{"compound": "Pd6Ag5Sb", "space_group": "Pmmm", "system": "(113) surface", "method": "r2SCAN", "surface energy [J/m^2]": 1.11}
{"compound": "Ti5TaN6(131) slab", "space_group": "C2/m, #12", "method": "r2SCAN", "surface energy [J/m^2]": 1.46}
{"compound": "CsAgZrTe3(10-1) slab", "space_group": "P21/m, #11", "method": "r²SCAN+rVV10", "surface energy [J/m^2]": 0.32}
{"compound": "La2InO2(001) slab", "space_group": "I4/mmm, #139", "method": "r2SCAN", "surface energy [J/m^2]": 0.83}
{"compound": "Lu8Y7MnO24(010) slab", "space_group": "C2/m, #12", "method": "r2SCAN", "surface energy [J/m^2]": 1.32}
{"compound": "ordered Mg0.75Cd0.25S(114) slab", "space_group": "P-4m2, #115", "method": "r²SCAN+rVV10", "surface energy [J/m^2]": 0.72}
{"compound": "Sc3CuGe3(20-1) slab", "space_group": "C2/m, #12", "method": "r²SCAN+rVV10", "surface energy [J/m^2]": 1.24}
{"compound": "MgZn2P2", "space_group": "P-3m1", "system": "(10-10) surface", "method": "r²SCAN+rVV10", "surface energy [J/m^2]": 0.88}
{"compound": "PtBe8Ge7As16(211) slab", "space_group": "I-4, #82", "method": "r2SCAN", "surface energy [J/m^2]": 1.01}
{"compound": "Y16Mo15O48Se(102) slab", "space_group": "P-1, #2", "method": "r²SCAN+U", "surface energy [J/m^2]": 1.43}
{"compound": "Ga4GeSb2Te(211) slab", "space_group": "I-4, #82", "method": "r2SCAN", "surface energy [J/m^2]": 0.66}
{"compound": "NiWO4(010) slab", "space_group": "P2/c, #13", "method": "r²SCAN+U", "surface energy [J/m^2]": 0.78}
{"compound": "NiCuAl(0001) slab", "space_group": "P-3m1, #164", "system": "no spin", "method": "r2SCAN", "surface energy [J/m^2]": 1.78}
{"compound": "BaYCuSe3(010) slab", "space_group": "Cmcm, #63", "method": "r²SCAN+rVV10", "surface energy [J/m^2]": 0.74}
{"compound": "La3Pd4(14-50) slab", "space_group": "R-3, #148", "method": "PBEsol", "surface energy [J/m^2]": 0.99}
{"compound": "CoNi2(110) slab", "space_group": "Immm, #71", "method": "r2SCAN", "surface energy [J/m^2]": 2.27}